Simulation summary

When an As-for-Hf substitution (AsHf) in zircon-type hafnium silicate is calculated with DD-RSH-CAM, the distance from the As atom to its nearest neighbour, O (charge +1) is 1.83 Å, the displacement of the As atom from the lattice site (charge +1) is 0.44 Å, the distance from the As atom to its nearest neighbour, O (charge 0) is 1.86 Å, the displacement of the As atom from the lattice site (charge 0) is 0.41 Å, the distance from the As atom to its nearest neighbour, O (charge -1) is 2.12 Å and the displacement of the As atom from the lattice site (charge -1) is 0.04 Å.
When the Si–vacancy complex (SiC–VC) in 4H-silicon carbide (4H polytype, charge 0, C1 symmetry, atom: the defect's Si, with 4 Si as neighbours) is calculated with r²SCAN, the on-site force constant (stiffest axis, with all other atoms held) is 26.9 eV/Å², the on-site force constant (middle axis, with all other atoms held) is 25.9 eV/Å² and the on-site force constant (softest axis, with all other atoms held) is 20.7 eV/Å².
When substitutional defect C_Se in an unsupported GaSe sheet one monolayer thick is calculated with r2SCAN+rVV10 (remark: a lower bound, as the guest's own compounds aren't counted; not checked against measurements), the formation energy when neutral (Ga-rich, with C from graphite) is 3.06 eV and the formation energy when neutral (Se-rich, with C from graphite) is 4.32 eV.
When the reaction GeH4(g) + H* → GeH3* + H2(g) (exchange with a surface group; the molecule's Ge atom gives one of its own H atoms to the leaving group, and takes the surface's) at a surface Si atom on H-covered Si0.75Ge0.25(001)-2×1, strained to the lattice of Si (−1.0%) (2.36 nm² cell) is calculated with HSE06-D3(BJ)//r2SCAN+rVV10 (remark: not checked against measurements; a higher saddle may lie on the way; one random arrangement of the alloy; other bonds change too), the activation barrier (from the adsorbed state) is 2.15 eV, the transition-state energy (relative to the separated reactants) is 1.84 eV, the reverse barrier (from the adsorbed products) is 2.31 eV and the overall barrier (largest rise from any state to a later one, desorption included) is 2.15 eV.